Within ωB97M-V/C-PCM//B3LYP-D4, the wet-etch step in which H2SO4 in water breaks the In-As bond of the InAs cluster model In(OH)2(H2O)-AsH2 (microsolvated by 3 additional H2O, c(preassociated etchant) = 1 mol/L, entering ligand first adds to the metal center) (remark: this method missed its lab check; the change with temperature is unreliable; the metal has fewer neighbors than in many solids, so may react far more easily than its film; the metal may hold too few waters; ωB97M-V's barriers on metals are below measured ones) is found to have a log10 k (Eyring, per bond, k in s⁻¹, 80 °C, 1 M preassociated etchant) of -3.2 and a log10 k (Eyring, per bond, k in s⁻¹, 160 °C, 1 M preassociated etchant) of -0.3.
A substitutional platinum impurity at the silicon site (PtSi) in β-silicon nitride (charge -3, spin 1/2, about C1 symmetry, nucleus: Si with 4 N at 1.70 to 1.76 Å, 2.84 Å from the atom with the most spin) was studied in HSE06, where its atomic spin population (Voronoi partitioning) equals 0.018 electrons, its s-orbital spin population in the atom's PAW sphere equals -0.001 electrons and its atomic d spin population ρ_d (PAW sphere) equals 0.003 electrons.
A Zn atom (neighbours O at 1.90, 2.01, 2.02 and 2.05 Å; H at 1.71 Å; nearest metal Zn at 2.88 Å; 1.71 Å from the defect) at an O vacancy holding two H (charge +1; as two H on metals; the missing O was bonded to 2 In and 1 Ga; nearest metals Ga at 1.7 Å, In at 2.1 Å, Zn at 3.1 Å, In at 3.3 Å and Zn at 3.3 Å) in amorphous In-Ga-Zn-O (In:Ga:Zn = 5:1:6) was studied in LAK on r²SCAN geometries (remark: a learned potential made the glass; the structure isn't a minimum in HSE06; this form is never the stable one in HSE06), where its s-orbital spin population in the atom's PAW sphere equals -0.016 electrons, its p contribution to the atom's net spin in its projector augmented-wave (PAW) sphere equals 0.002 electrons and its spin-up minus spin-down d occupation in the atom's PAW sphere equals 0.102 electrons.
A substitutional tantalum impurity at the boron site (TaB) in zinc-blende boron phosphide (uncharged, 2 unpaired e⁻) was studied in HSE06 (partly with r²SCAN force constants) + T-matrix and Boltzmann transport (remark: the same calculation in r2SCAN missed its lab check; leaves out scattering by the defect's spin or reorientation; from a small supercell, whose images affect the defect strongly), where its defect concentration at which κ_latt(300 K) is 10% below its defect-free value equals 1.1e+18 cm^-3 and its defect concentration at which κ_latt(300 K) is 50% below its defect-free value equals 1.7e+19 cm^-3.
Within r²SCAN+rVV10, GaCl3 adsorbed on bare NiSi(010), in the setting Pnma, whose b is the shortest axis (coverage 0.89 per nm², intact) (remark: partly dissociated, with a bond stretched by over 18%; the thin slab distorts; the surface is metastable, as it has a lower form; at best metastable, as a reacted form is lower in r2SCAN+rVV10) is found to have a minimum Ga-Si distance between adsorbate Ga and surface Si of 2.40 Å, a minimum Cl-Ni distance between adsorbate Cl and surface Ni of 2.33 Å, a minimum Cl-Si distance between adsorbate Cl and surface Si of 2.21 Å and a largest Ga-Cl bond length change upon adsorption of 0.393 Å.
Within HSE06, a substitutional tungsten impurity at the hafnium site (WHf) in HZO [P21] (ordered structure, atoms exchanged with the bulk elements) (remark: a hybrid suits this metal reservoir poorly; not checked against measurements) is found to have a formation energy in the -2 charge state with the Fermi level at the valence band maximum of 15.97 eV, a formation energy in the -3 charge state with the Fermi level at the valence band maximum of 21.00 eV and a formation energy in the -4 charge state with the Fermi level at the valence band maximum of 26.17 eV.
Within transition-state theory on rev-vdW-DF2//r²SCAN+rVV10, the reaction O-H* + Mo(PhEt)2 → O-Mo(PhEt)(PhEt·H)* (Mo(PhEt)2 = bis(ethylbenzene)molybdenum) at a full inhibitor layer of acetic acid (bound by AcOH + OH* → C2H3O2* + H2O; 3.4 per nm²) on OH-terminated amorphous SiO2 (4.1 OH nm⁻²) (1.45 nm² supercell, gas pressure 10 Pa) (remark: not checked against measurements; a spectator ligand has slipped on or left its metal; one patch of a glass that a learned potential made; the slab has a lower form; with estimated vibrations) is found to have a log10 of the first-order rate constant for reaction of the adsorbed species, in s⁻¹, at 250 °C of -5.8.
Within CCSD(T)//ωB97X-D3(BJ), the gas-phase reaction e + BBr3 → BBr2 + Br⁺ + 2e (remark: not checked against measurements) is found to have a minimum energy thermochemically required for the reaction at 0 K of 15.86 eV.
A C atom (bonded to 2 H, O and C) of intact adsorbed EtOH on amorphous Al2O3 with a surface OH density of 7.2 nm⁻² (coverage = 0.90/nm2) was studied in PBEsol ΔSCF on r²SCAN+rVV10 geometries (remark: one small patch, and a learned potential made the glass; the surface is metastable, as it has a lower form), where its E_B(C 1s) (adsorbate-free surface E_vac = 0, calibrated to one experimental line) equals 292.55 eV.
Within HISS, substitutional N at the O site in low-density amorphous InGaZnO4 (ρ = 5.53 g/cm³) (O site, original bond lengths 1.90 Å (Ga), 2.02 Å (Zn), 2.11 Å (In), 2.12 Å (Zn)) (remark: a learned potential made the glass; not checked against measurements, and a related check on crystals missed; one site in one model) is found to have a (1+/1−) charge transition level below the CBM of 1.27 eV and a (1+/1−) charge transition level above the VBM of 2.31 eV.
Mo(111) slab with a CO adsorbate layer (surface cell area 1.2 nm²) was studied in rev-vdW-DF2 (remark: the surface itself rearranges), where its mean energy of adsorption per adsorbed species at 19.1 nm⁻² (more negative = stronger binding, zero = unbound) equals -1.02 eV.
Within r²SCAN-D4//PBE0-D3(BJ), gaseous NbBr5 (10 Pa in 100 Pa of N2) (remark: not checked against measurements) is found to have a log10 f_monomer at equilibrium, formula-unit basis, 100 °C of 0.0, a log10 f_monomer at equilibrium, formula-unit basis, 200 °C of 0.0, a log10 f_monomer at equilibrium, formula-unit basis, 300 °C of 0.0 and a log10 f_monomer at equilibrium, formula-unit basis, 400 °C of 0.0.